Simulation summary

1. ordered Ge<sub>0.5</sub>Si<sub>0.5</sub>C [No. 115], (001) plane strained biaxially by +1.2%: PBEsol+D3(BJ) energy relative to the unstrained structure 3.791 meV per atom, average in-plane stress (σ<sub>xx</sub> + σ<sub>yy</sub>)/2 (tensile > 0) 4.602 GPa
2. Ge8 Pb1 Sn3 [No. 156], (11-20) plane strained biaxially by -2.25%: optPBE-vdW energy relative to the unstrained structure 8.768 meV per atom, average in-plane stress (σ<sub>xx</sub> + σ<sub>yy</sub>)/2 (tensile > 0) -2.272 GPa
3. ordered Mg<sub>0.75</sub>Cd<sub>0.25</sub>Te [No. 215], -1.5% uniaxial strain parallel to [111]: PBEsol energy relative to the unstrained structure 1.064 meV per atom, σ<sub>uniaxial</sub> (tensile > 0) -0.653 GPa
4. Cd1 S3 Se1 Zn3 [No. 160], +3% shear, axes [0001] and [11-20]: PET-MAD-S 1.6 (machine-learned potential) energy relative to the unstrained structure 1.205 meV per atom, τ 0.622 GPa